DFT results

Within PET-OMat-S+D3(BJ) (machine-learned potential), the tetragonal Ta2MgO6 (001) surface (P42/mnm, No. 136) (18.4 Å thick film) is found to have a surface energy of 2.3 J/m2.

monoclinic Ga3AlPAs2Sb (Cm, No. 8) was studied in PBEsol, where its V/N equals 23 Å³ per atom.